Computed values

Compound; System; Method; Remark; Fermi level position above the Si0.5Ge0.5 VBM where the stable charge state changes between 0 and -1 [eV]; Thermodynamic transition level (0/-1), energy below the conduction band edge of Si0.5Ge0.5 [eV]; (0/-1) charge transition level above the Si VBM [eV]; E_c − E(0/-1), Si [eV]
interstitial hydrogen near the interface of a pseudomorphic Si0.5Ge0.5 layer on Si(001); distance from interface 1 7.4 Å into Si0.5Ge0.5, charge +1 structure bonded to 1 Ge + 1 Si, charge -1 structure bonded to 1 Si; HSE06; "one site in one model; one charge is only metastable; this method missed its lab check"; -0.07; 0.80; 0.44; 0.68